Simulation summary

Crystal, Symmetry, Case, Method, Remark, Result
InGaN2, P3m1, "(11-20) surface, 10.1 Å film", PBE+D3(BJ), -, E_vac − E_VBM 5.38 eV
Zn2AsBr, R3m, "(11-20) surface, 4.1 Å film", LDA, -, average nearest-neighbor distance 2.336 Å; vertical distance between the film's topmost and bottommost nuclei 2.990 Å; smallest interatomic separation 2.301 Å
GeSi₂N₄, P2₁/m, -, PBE, -, mean bond length at the Ge site for 4-fold coordination 1.844 Å
Ga₅AlSb₆, P3m1, "V_{Sb} (q = 0) center (site 4 of 6), 36-atom cell", PBE+D4, doubtful, M_tot per cell 0.333 μB; highest spin magnetic moment among all atomic sites 0.066 μB